At the PBE+D3(BJ) level, trigonal GaISb (P-3m1, No. 164) shows a cell volume per atom of 28.9 Å^3/atom.